DFT-r2SCAN predicts that a (001)-oriented beta-bismuth ferrite surface (5.4 Å thick film) (remark: not the ground state) has an electron affinity of 3.54 eV. DFT-HSE06 gives a (100)-oriented Cd₅OS₄ surface in I4̄m2 (6.1 Å thick film) (remark: doubtful: the cells may differ in a second way, such as a distortion that only some of them made, so their differences needn't come from the stated change) an electron affinity of 4.13 eV. DFT-PBEsol gives a neutral mercury vacancy defect (Vac_Hg) (site 1 of 3) in Zn₂Hg₃Se₅ in Cm (30-atom supercell) a computed gap between filled and empty levels of 0.000 eV. vdW-DF-cx gives Zr₅O₈ in R3̄m a computed band gap of 0.00 eV. DFT-HSE06 predicts that BiTl₄Na₄Cs₄Sb₃ in R3m has a density of 5.123 g/cm³, a mean distance to the nearest neighbour of 3.331 Å, a lattice constant a of 10.49 Å, a lattice constant c of 20.56 Å, a mean distance from Bi to its 6 nearest neighbours of 3.237 Å and a mean distance from Sb to its 6 nearest neighbours of 3.192 Å. DFT-r2SCAN predicts that a neutral tellurium vacancy defect (Vac_Te) (site 1 of 5) in BiLa₄Te₇ in P4̄m2 (relative to the pure elements, supercell of 24 atoms) (remark: doubtful) has a formation energy of 2.11 eV. DFT-PBEsol predicts that gadolinium cuprate (Gd₂CuO₄) in I4/mmm has a lattice constant a of 3.853 Å, a lattice constant c of 11.79 Å, a density of 8.392 g/cm³, a mean distance to the nearest neighbour of 2.116 Å and a mean distance from Gd to its 4 nearest neighbours of 2.258 Å. Measurements on it find a = 3.89, c = 11.85 Å (tetragonal). MACE-MPA-0 (machine-learned potential) gives a neutral tellurium vacancy defect (Vac_Te) in Zn₃HgSe₃Te in P3m1 (relative to the pure elements, supercell of 32 atoms) a formation energy of 0.29 eV. r2SCAN+rVV10 predicts that a (010)-oriented Sn₂Ni surface in Pnma (8.0 Å thick film) has a work function of 4.53 eV. WC gives a (110)-oriented TlLiSe₂ surface in I4̄2d (8.4 Å thick film) (remark: doubtful: it includes the strain energy of another functional's geometry) a surface energy of 0.34 J/m². GAM predicts that a niobium atom occupying a tellurium lattice site (Nb_Te) in potassium thiotellurite (K₂TeS₃) in P2₁/c (substitution level 1/4) has a substitution energy of -1.47 eV. DFT (LDA) predicts that a neutral interstitial hydrogen atom (Hᵢ) in VMo₂WSe₈ in Pmm2 (relative to the pure elements, supercell of 24 atoms) (remark: doubtful: it includes the strain energy of another functional's geometry) has a formation energy of -0.48 eV. DFT-HSE06 gives a neutral magnesium vacancy defect (Vac_Mg) (next to 2 Bi, 4 Mg and 6 Sn) in BiSn₅Mg₆ in C2/m (relative to the pure elements, supercell of 24 atoms) (remark: doubtful: it includes the strain energy of another functional's geometry) a formation energy of 0.36 eV. DFT-PBEsol predicts that a (101̄0)-oriented MnTiBa₂Se₆ surface in P3̄m1 (6.0 Å thick film) (remark: not the ground state) has a surface energy of 0.27 J/m². DFT-PBEsol gives Al₂GaTi₃ in C2/m a volume of 15.5 Å³ per atom. SevenNet-0 (machine-learned potential) gives Sn₂Ga₃NiY₃ in P6̄2m (remark: without LO-TO splitting) a highest zone-center phonon of 161 cm⁻¹. DFT-PBEsol gives a chromium atom occupying a cobalt lattice site (Cr_Co) in gamma′-Co₃Ta (substitution level 1/24) a density of states within about 0.4 eV of the Fermi level of 1.052 states/eV per atom, a spin polarisation near the Fermi level of 2.67 % and a largest spin moment on one atom of 1.585 μB. MS0 predicts that a lithium atom occupying a sodium lattice site (Li_Na) in sodium gallate (NaGaO₂) in I4̄2d (substitution level 1/8) (remark: doubtful: it includes the strain energy of another functional's geometry) has a substitution energy of -0.21 eV. r2SCAN+rVV10 predicts that a neutral cobalt-on-iron antisite (Co_Fe) (next to 3 Co, 7 Fe and 4 Ge) in CoFe₄Ge₂ in R3̄m (relative to the pure elements, supercell of 28 atoms) (remark: doubtful: it includes the strain energy of another functional's geometry) has a formation energy of -0.25 eV. DFT (LDA) predicts that a (010)-oriented PtCa₂P surface in Amm2 (4.3 Å thick film) has a density of states within about 0.2 eV of the Fermi level of 0.645 states/eV per atom. DFT-HSE06 gives the (100) surface of SrMnRhGe2 in I-4m2 (6.2 Å film) (remark: doubtful: it includes the strain energy of another functional's geometry) a surface energy of 1.11 J/m². DFT-r2SCAN predicts that a neutral interstitial nitrogen atom (Nᵢ) in Al₄InAu₃Ca₂ in P4̄m2 (relative to the pure elements, supercell of 30 atoms) has a formation energy of -0.44 eV. DFT-HSE06 gives a neutral iron vacancy defect (Vac_Fe) in iron tetrachloride (FeCl₄) in Cmmm (40-atom supercell) a computed widest gap near the Fermi level of 0.462 eV, a computed gap between filled and empty levels of 0.462 eV, a net spin moment of the cell of 4 μB and a largest spin moment on one atom of 3.542 μB. DFT-PBEsol predicts that a (110)-oriented WTaSi₄ surface in P4/mmm (6.8 Å thick film) has a work function of 4.33 eV.